Calculated properties

At the r²SCAN level, Fe<sub>3</sub>IrP<sub>2</sub> (Pmc2<sub>1</sub>) shows a formation energy of -0.30 eV/atom.
At the r²SCAN level, KIr2Ge2 (I4/mmm) shows a computed band gap of 0.00 eV.
At the r2SCAN+U level, Li<sub>2</sub>Co<sub>2</sub>(SO<sub>4</sub>)<sub>3</sub> (C2) shows a density of 2.81 g/cm³ and an energy above competing phases of 42 meV/atom.
At the GGA-PBE level, CaNiC<sub>2</sub> (Cc) shows a formation energy of -0.17 eV/atom.